Computed values

Within r2SCAN+rVV10 with HSE06 band edges, a film of AlInAs₂ (100) [P4̄m2] [zincblende (110)] on KI (110) [Fm3̄m] is found to have an E_v(AlInAs₂) - E_v(KI) of 2.13 eV and an E_c(AlInAs₂) - E_c(KI) of -1.18 eV.